Task: estimate the PBEsol result for rubidium zinc mercury fluoride (Rb2ZnHgF6) in Fm-3m.
Answer: compression modulus 68 GPa

Task: estimate the r2SCAN result for U2O2Te in I4/mmm.
Answer: max. atomic spin moment m_s 2.745 μB

Task: estimate the WC result for Ti3VFe4 in P4/mmm.
Answer: theoretical band gap 0.00 eV

Task: estimate the PBEsol result for calcium lutetium silicide (CaLuSi2) in Amm2 (remark: without LO-TO splitting).
Answer: maximum zone-center phonon frequency (no LO-TO splitting) 379 1/cm